Q: What does DFT-HSE06 give for double perovskite LiLa₂SbO₆?
A: The calculated E_gap is 6.07 eV.

Task: estimate the DFT-r2SCAN result for SmMn₄Al₈ (I4/mmm).
Answer: bulk modulus 94 GPa